[r2SCAN] Sr2InTaO6 in C2/m, neutral vacancy on the oxygen sublattice, Wyckoff position 8j (0.04, 0.26, 0.3), O-rich limit: E_form = 5.23 eV
[r2SCAN] LaAl3(BO3)4 in R32, Al and B on each other's sites, charge: 0 (remark: ends as another defect, in which an exchanged atom lies far from the site that it was given): antisite pair formation energy (nearby sites) = 3.00 eV